{"compound": "CaHfCo5Ni5", "space_group": "Cmm2, no. 35", "system": "-3.6% uniaxial strain along [010]", "method": "DFT (LDA)", "longest center-to-vertex distance in the Hf coordination polyhedron [Å]": 3.031, "⟨ε⊥⟩ [%]": 1.205}
{"compound": "PtAsF", "system": "ultrathin sheet, +3% uniaxial strain in its plane, at right angles to a shortest lattice vector, other dimensions held", "method": "PET-OMat-S (machine-learned potential)", "total energy per atom referenced to zero strain [meV per atom]": 4.011, "σ2D (uniaxial, tensile positive) [N/m]": 1.290}
{"compound": "Fe2P-type BaI2", "method": "DFT-PBEsol", "density ρ [g/cm3]": 5.417, "avg. NN distance rNN [Å]": 3.502, "lattice parameter a [Å]": 9.036, "lattice constant c [Å]": 5.087, "average distance from the I site to its first coordination shell [Å]": 3.779, "expt.": "a = 9.147, c = 5.173 Å (anti-Fe2P type, powder, high-pressure form); BaI2 (orthorhombic, Pnma): density = 5.15 g/cm³ (298 K)"}
{"compound": "FeZnO2", "space_group": "C2/m", "method": "DFT (LDA)", "remark": "not the ground state", "largest atomic spin magnetic moment [μ_B]": 3.370}
{"compound": "In4Ga3P7", "space_group": "R3m, no. 160", "method": "PET-OMat-S (machine-learned potential)", "remark": "without LO-TO splitting", "maximum zone-center phonon frequency (no LO-TO splitting) [cm^-1]": 355}
{"compound": "Ca2TiVO6", "space_group": "P4/mmm, no. 123", "method": "SevenNet-l3i5 (machine-learned potential)", "cell volume per atom [Å3/atom]": 11.6}
{"compound": "In2TeSe", "space_group": "R3m", "method": "r2SCAN+D3(BJ)", "lattice parameter a [Å]": 4.174, "lattice constant c [Å]": 25.95, "density ρ [g/cm3]": 5.550, "avg. NN distance rNN [Å]": 2.742, "shortest bond length from Se to its first coordination sphere [Å]": 2.686, "longest center-to-vertex distance in the Se coordination polyhedron [Å]": 2.686}
{"compound": "marcasite-type OsP2", "method": "DFT-r2SCAN", "remark": "doubtful", "static dielectric constant": 27.5}
{"compound": "Na2Mn3SbO8", "space_group": "P31c, no. 159", "method": "DFT-r2SCAN", "largest atomic spin magnetic moment [μ_B]": 3.770}
{"compound": "2H-AlP", "method": "DFT-PBE", "cell volume per atom [Å3/atom]": 20.9}
{"compound": "TiSSe", "space_group": "R3m, no. 160", "method": "PBE+D3(BJ)", "density ρ [g/cm3]": 4.516, "avg. NN distance rNN [Å]": 2.465, "lattice parameter a [Å]": 3.374, "lattice constant c [Å]": 17.78, "average Ti-site bond length (6 nearest neighbors) [Å]": 2.494}
{"compound": "ordered Sn0.5Ge0.5", "space_group": "Imm2, no. 44", "method": "DFT-PBEsol", "N(E) within ~0.2 eV of EF [states/eV per atom]": 0.090}
{"compound": "NiAg", "space_group": "P4/mmm, no. 123", "method": "DFT-r2SCAN", "ΔEf [eV atom⁻¹]": 0.35}
{"compound": "Li4Sb3Br3", "space_group": "Cm, no. 8", "method": "DFT-PBE", "ΔEf [eV atom⁻¹]": -0.88}
{"compound": "Sc2SeTe2", "system": "ultrathin sheet", "method": "AM05", "remark": "doubtful", "VBM depth below vacuum [eV]": 5.38}
{"compound": "AuRuC2O6", "space_group": "R-3, no. 148", "method": "WC", "N(E) within ~0.2 eV of EF [states/eV per atom]": 0.515, "spin polarization P close to the Fermi level [%]": -63.75, "largest atomic spin magnetic moment [μ_B]": 0.511}
{"compound": "CdSnS2", "space_group": "R-3m, no. 166", "method": "PET-OMat-S (machine-learned potential)", "VRH shear modulus G [GPa]": 22.26, "VRH-averaged elastic modulus E [GPa]": 59.51, "elastic tensor component C11 [GPa]": 92.08, "elastic tensor component C12 [GPa]": 47.23, "elastic tensor component C13 [GPa]": 46.56, "elastic tensor component C33 [GPa]": 82.55}
{"compound": "CoNi2Fe", "space_group": "I-4m2, no. 119", "method": "EAM (force field)", "compression modulus [GPa]": 160}
{"compound": "W3Ge2Si4", "space_group": "Cm, no. 8", "system": "+2.25% biaxial strain in the (100) plane, other dimensions held", "method": "DFT (LDA)", "total energy per atom referenced to zero strain [meV per atom]": 22.43, "average in-plane stress (tensile positive) [GPa]": 11.67}
{"compound": "LiRhIn2", "space_group": "Fm-3m, no. 225", "method": "DFT-r2SCAN", "N(E) within ~0.2 eV of EF [states/eV per atom]": 0.351, "Fermi velocity averaged over the Fermi surface [10⁵ m/s]": 9.537, "VRH shear modulus G [GPa]": 41.74, "VRH-averaged elastic modulus E [GPa]": 110.3, "elastic tensor component C11 [GPa]": 127.5, "elastic tensor component C12 [GPa]": 90.18}
{"compound": "Sn2Sb2Se5", "space_group": "Cm, no. 8", "method": "PET-OMat-S (machine-learned potential)", "ΔEf [eV atom⁻¹]": -0.31, "expt.": "Sn2Sb2Se5 (phase not stated): formation enthalpy = -338.6 kJ/mol (298 K, EMF)"}
{"compound": "MgCdZnO3", "space_group": "P2_1, no. 4", "method": "HSE06@PBE", "computed electronic band gap [eV]": 2.43}
{"compound": "CdHgSSe", "space_group": "R3m, no. 160", "system": "-3% biaxial strain in the (0001) plane", "method": "DFT-PBEsol", "lattice parameter a [Å]": 4.110, "lattice constant c [Å]": 21.30, "density ρ [g/cm3]": 6.778, "avg. NN distance rNN [Å]": 2.538, "shortest bond length from S to its first coordination sphere [Å]": 2.507, "longest center-to-vertex distance in the S coordination polyhedron [Å]": 2.542}
{"compound": "In5GaP6", "space_group": "Pm, no. 6", "method": "PET-OMat-S (machine-learned potential)", "compression modulus [GPa]": 61}
{"compound": "Ge6SeTe5", "space_group": "Cm", "system": "-2% biaxial strain in the (001) plane", "method": "DFT-r2SCAN", "cell volume per atom [Å3/atom]": 26.7}
{"compound": "TaCrN2", "space_group": "P3m1", "system": "spins alternating (10-10) planes", "method": "DFT-PBEsol", "N(E) within ~0.4 eV of EF [states/eV per atom]": 0.634, "energy referenced to the state obtained from a ferromagnetic (FM) initial guess [meV per Cr atom]": -17.15}
{"compound": "ScGe2SbS5", "space_group": "P3m1, no. 156", "method": "GLLB-SC", "computed electronic band gap [eV]": 1.23}
{"compound": "NiSc", "space_group": "Pm-3m, no. 221", "system": "-1.5% biaxial strain in the (001) plane", "method": "DFT-PBEsol", "remark": "without LO-TO splitting", "maximum zone-center phonon frequency (no LO-TO splitting) [cm^-1]": 207}
{"compound": "VHfZrNbO8", "space_group": "I-4, no. 82", "system": "at 6 GPa", "method": "MACE-MPA-0 (machine-learned potential)", "cell volume per atom [Å3/atom]": 10.8}
{"compound": "Co5B2Si2", "space_group": "P6_3/mmc, no. 194", "method": "DFT-PBE", "lattice parameter a [Å]": 3.443, "lattice constant c [Å]": 18.30}
{"compound": "TaNb2TiCo8", "space_group": "P3m1, no. 156", "method": "DFT-PBE", "lattice parameter a [Å]": 4.754, "lattice constant c [Å]": 7.702, "density ρ [g/cm3]": 9.762, "avg. NN distance rNN [Å]": 2.485, "shortest bond length from Ti to its first coordination sphere [Å]": 2.746, "longest center-to-vertex distance in the Ti coordination polyhedron [Å]": 2.904}
{"compound": "ScBi2AlO6", "space_group": "R3, no. 146", "method": "RPBE", "me* [mₑ]": 0.57}